{"compound": "ScRh18Zn10B8", "space_group": "P4/mbm", "system": "interstitial H", "method": "DFT-r2SCAN", "binding energy of one added H atom [eV]": 0.05, "volume that one added H atom takes up [Å³]": 3.6, "change of the cell's net moment with one H atom added [μB]": 0.00}
{"compound": "Sc2MgGe2", "space_group": "No. 127", "method": "DFT-r2SCAN", "bulk modulus [GPa]": 86}
{"compound": "AgMoO2(AsO4)", "space_group": "No. 19", "system": "(021) face", "method": "DFT-r2SCAN", "surface energy [J/m²]": 0.43}
{"compound": "MgTiGa2", "space_group": "No. 123", "system": "(110) face", "method": "DFT-r2SCAN", "work function [eV]": 4.21}
{"compound": "NaNdO2", "space_group": "R-3m", "method": "DFT-r2SCAN", "bulk modulus [GPa]": 77}
{"compound": "Zn15Ti16SnO48", "space_group": "No. 146", "method": "r²SCANh", "remark": "the magnetic order is undecided", "largest atomic moment [μB]": 0.62, "magnetisation [T]": 0.03}
{"compound": "La4Cu3Si", "space_group": "No. 25", "method": "DFT-r2SCAN", "largest atomic moment [μB]": 0.17, "magnetisation [T]": 0.00, "size of the spin polarisation at Fermi level [%]": 0.00, "lead of parallel spins over the best other order [meV per magnetic atom]": -5}
{"compound": "TlP5", "space_group": "Pmc21", "system": "(010) surface", "method": "DFT-r2SCAN", "ionization potential [eV]": 4.84}
{"compound": "SrLaCl5", "space_group": "No. 15", "system": "(100) face", "method": "DFT-r2SCAN", "surface energy [J/m²]": 0.21}
{"compound": "In2SnI8", "space_group": "No. 12", "method": "r²SCAN+rVV10", "net moment [μB per atom]": 0.00}
{"compound": "Y8ZrTi3Sn4O28", "space_group": "No. 10", "method": "r²SCANh", "volume [Å³ per atom]": 12.3}
{"compound": "Y3GeN2", "space_group": "No. 194", "system": "(21-30) face", "method": "DFT (LDA)", "work function [eV]": 2.68}